Simulation summary

At the r2SCAN level, Ni2FeGa (Fm-3m) shows a colour CIELAB (L*) of 79, a colour CIELAB (a*) of -3, a colour CIELAB (b*) of -2 and a colour CIELAB (C*) of 4.
According to HSE06, Ni2PdF8 (C2/m) has a computed band gap of 3.15 eV.
At the r2SCAN level, orthorhombic Li2Sr4Cd3P6 (Cmcm) shows a hole mass (along a) of 0.24 m_e, a hole mass (along b) of 0.86 m_e and a hole mass (along c) of 4.8 m_e.
At the r2SCAN+rVV10 level, Ti2At3Cl3 (P-62m) shows an electron mass (in the ab plane) of 7.8 m_e and an electron mass (along c) of 5.2 m_e.
At the r2SCAN level, cubic Fr2ZnFe(CN)6 (Fm-3m) shows an electrons per atom (filled shells, Zn 3d) of 10, a band centre from the valence band top (filled shells, Zn 3d) of -4.75 eV, an electrons per atom (filled shells, Fe 3d) of 6.8, a band centre from the valence band top (filled shells, Fe 3d) of -1.44 eV, an electrons per atom (filled shells, C 2p) of 2.5 and a band centre from the valence band top (filled shells, C 2p) of -3.94 eV.
At the r2SCAN level, tetragonal La2Rh3AuSn4 (P-4m2) shows a nearest neighbours (Rh–Sn) of 2.56 Å, a nearest neighbours (Au–Sn) of 2.70 Å and a nearest neighbours (La–Sn) of 3.48 Å.
According to r2SCAN, rhombohedral FeIr2Al4 (R-3m) has an absorption of a small sphere in water (400 to 700 nm) of 22 μm²/μm³ and an absorption of a small sphere in water (700 to 1350 nm) of 4.8 μm²/μm³.
At the r2SCAN level, SrCa3Pt8 (R3m) shows a field gradient Vzz (Sr) of 0.00 ×10²¹ V/m².
According to r2SCAN+rVV10, BiCuPdTe3 (P212121) has a quadrupole coupling size (Cu) of 12.5 MHz and a highest NQR line (Cu) of 6.29 MHz.
According to r2SCAN, Ca2MgIn8 (P4/mmm) has a mean Bader basin volume (Ca) of 14.7 Å³, a mean Bader basin volume (Mg) of 6.9 Å³ and a mean Bader basin volume (In) of 31.4 Å³.
According to GW (G0W0@r2SCAN), orthorhombic barium nickel fluoride (Cmc21) has a computed least direct gap of 7.16 eV, a computed band gap with spin-orbit coupling of 7.11 eV, a quasiparticle weight at valence top of 0.73 and a quasiparticle weight at conduction bottom of 0.71.
At the HSE06 level, monoclinic Tl2ScSbTe4 (P2/m) shows a computed least direct gap of 1.21 eV and a computed band gap with spin-orbit coupling of 0.00 eV.
According to r2SCAN, rhombohedral ordered Ag3In0.5Ga0.5 (R-3) has a colour CIELAB (L*) of 89, a colour CIELAB (a*) of 1, a colour CIELAB (b*) of 4 and a colour CIELAB (C*) of 4.
According to r2SCAN+rVV10 shifted to the HSE06 gap, orthorhombic (NH4)4P4S8·2H2O (Pbam) has a refractive index at 589 nm (along a) of 2.17, a refractive index at 589 nm (along b) of 2.12 and a refractive index at 589 nm (along c) of 2.05.
At the r2SCAN+U+rVV10 level, monoclinic KTiSnCl6 (C2/c) shows a magnetic moment of 0.11 μB per atom.
According to r2SCAN, tetragonal BaPuO2N (P4/mmm) has an energy above hull of 51 meV/atom, a cohesive energy of 5.68 eV/atom, a density of 8.68 g/cm³ and a formation energy with spin-orbit coupling of -2.574 eV/atom.